Simulation summary

Task: estimate the PET-OMat-S (machine-learned potential) result for a neutral missing tellurium atom (site 3 of 4) in Hf3SSeTe4 (No. 156) (36 atoms per supercell, pure elements as reference) (remark: doubtful: it includes the strain energy of another functional's geometry).
Answer: E_form 2.69 eV

Task: estimate the DFT-PBEsol result for a (100)-oriented film of In2Pd4Ca (around 12 Å in thickness, indices relative to the ordered structure's axes).
Answer: electron work function 3.61 eV

Task: estimate the MACE-MPA-0 (machine-learned potential) result for a (10-10)-oriented surface of Al6Zn2Ni (No. 189) (17.9 Å thick film).
Answer: surface energy 0.80 J/m2

Q: What does DFT (r2SCAN) give for a tungsten dopant on a titanium site in ordered Zr0.2Ti0.8 (No. 12) (site fraction 1/24)?
A: The substitution energy E_sub is 0.55 eV.

Q: What does DFT (LDA) give for a (110)-oriented surface of AuCsC2 (No. 123) (16.7 Å thick film)?
A: The theoretical energy band gap is 1.70 eV.

Q: What does DFT-PBEsol give for a gold dopant on an iron site (next to 6 Ga and 3 U) in Ga3PtFe2U3 (No. 143) (site fraction 1/6) (remark: doubtful)?
A: The substitution energy E_sub is 0.04 eV.

Task: estimate the HISS result for a (010)-oriented surface of CuSc3 (No. 62) (8.7 Å thick film) (remark: doubtful).
Answer: electron work function 3.29 eV

Task: estimate the vdW-DF-cx result for a (100)-oriented surface of Ga3PAs2 (No. 5) (5.9 Å thick film) (remark: doubtful: it includes the strain energy of another functional's geometry).
Answer: surface energy 0.90 J/m2

Task: estimate the DFT-PBEsol result for neutral antisite nickel on the titanium sublattice in NiCo2TiSi2 (No. 31) (24-atom supercell).
Answer: electronic DOS in a window of about ±0.4 eV centered on the Fermi energy 0.717 states/eV per atom

Task: estimate the DFT (r2SCAN) result for PtPdLa2Mg4 (No. 38).
Answer: average distance between Pt and its 9 nearest neighbours 2.895 Å

Task: estimate the hybrid DFT (HSE06) result for the (10-10) surface of Y3ZnGa3Ge2 (P-62m) (6.1 Å film) (remark: doubtful: it includes the strain energy of another functional's geometry).
Answer: surface energy 1.03 J/m2

Task: estimate the DFT-PBEsol result for Rh5Ti4Sc (No. 123) (remark: without LO-TO splitting).
Answer: top zone-centre optical mode 294 cm⁻¹

Task: estimate the WC result for FeAlSi (I4mm).
Answer: electronic DOS in a window of about ±0.4 eV centered on the Fermi energy 0.409 states/eV per atom, electron spin polarization in an energy window around EF -16.02 % and maximum local spin moment 0.961 μB

Q: What does N12 give for RuSrGe3 (No. 107)?
A: The electronic DOS in a window of about ±0.2 eV centered on the Fermi energy is 0.583 states/eV per atom.

Task: estimate the WC result for an indium dopant on a cadmium site (site 1 of 3) in Cd3Mg3Se2Te4 (No. 156) (site fraction 1/9) (remark: doubtful).
Answer: net spin magnetic moment per cell 0.322 μB and maximum local spin moment 0.048 μB

Task: estimate the r2SCAN+D4 result for a bromine dopant on a selenium site in ordered Hg0.5Zn0.5Se (No. 115) (site fraction 1/16) (remark: doubtful: it includes the strain energy of another functional's geometry).
Answer: substitution energy E_sub 0.41 eV